HSE06 ΔSCF on r2SCAN geometries run on amorphous Ga-Zn oxide (Ga:Zn = 5:1), Ga atom (with a share of the trapped electrons; neighbours O at 1.86, 1.89 and 1.96 Å; nearest metal Ga at 2.49 Å; 1.52 Å from the defect) at an O vacancy (charge 0; the missing O was bonded to 3 Ga; nearest metals Ga at 1.5 Å, Ga at 1.7 Å, Ga at 2.4 Å, Ga at 3.1 Å and Ga at 3.4 Å) (remark: not checked against measurements; a learned potential made the glass) finished: Ga 2p XPS binding energy shift vs. the mean over Ga atoms in the defect-free film = -0.40 eV
r2SCAN ΔSCF run on amorphous Ga-Zn-O with Ga:Zn = 1:1, random atom, defectless (remark: not checked against measurements; a learned potential made the glass) finished: average Ga 2p binding energy shift of 16 sites with respect to the Ga average in the defect-free film = -0.02 eV, Ga 2p core-level shift (CLS) from the mean Ga 2p BE of the defect-free film, minimum across 16 sites = -0.38 eV, maximum ΔEB(Ga 2p) over 16 sites, referenced to the mean for Ga in the defect-free film = 0.37 eV, intersite spread in the chemical shift of the Ga 2p photoelectron binding energy (1σ, 16 sites) = 0.21 eV, mean shift in Ga 2p core-electron binding energy (ΔCEBE) across the 13 sites whose first coordination shell is 4 O, measured from the Ga average in the defect-free film = 0.00 eV, mean shift in Ga 2p core-electron binding energy (ΔCEBE) across the 3 sites whose first coordination shell is 5 O, measured from the Ga average in the defect-free film = -0.12 eV
LAK ΔSCF on r2SCAN geometries run on amorphous In-Ga-O with In:Ga = 1:5, Ga atom (with a share of the trapped electrons; neighbours O at 1.86, 1.91 and 1.98 Å; nearest metal Ga at 2.38 Å; 5.47 Å from the defect) at interstitial H (charge -1; as a hydroxyl; nearest metals Ga at 2.6 Å, Ga at 2.6 Å, Ga at 2.8 Å, Ga at 2.8 Å and In at 3.0 Å) (remark: not checked against measurements; a learned potential made the glass; the structure isn't a minimum in HSE06; metals trap two of the electrons, and in HSE06 such forms are almost never as stable as charge +1; includes a lasting rearrangement of the glass; without the cell's charged background, about 0.2 eV higher per unit of positive charge) finished: Ga 2p XPS binding energy shift vs. the mean over Ga atoms in the defect-free film = -0.19 eV
LAK ΔSCF on r2SCAN geometries run on amorphous In-Ga-O with In:Ga = 1:1, Ga atom (neighbours O at 1.82, 1.83 and 1.84 Å; H at 1.64 Å; nearest metal In at 2.97 Å; 1.64 Å from the defect) at an O vacancy holding one H (charge -1; as H on metal; the missing O was bonded to 1 In and 3 Ga; nearest metals In at 1.5 Å, Ga at 1.7 Å, Ga at 2.1 Å, Ga at 2.7 Å and Ga at 3.0 Å) (remark: not checked against measurements; a learned potential made the glass; metals trap two of the electrons, and in HSE06 such forms are almost never as stable as charge +1; includes a lasting rearrangement of the glass; without the cell's charged background, about 0.2 eV higher per unit of positive charge) finished: Ga 2p XPS binding energy shift vs. the mean over Ga atoms in the defect-free film = -0.19 eV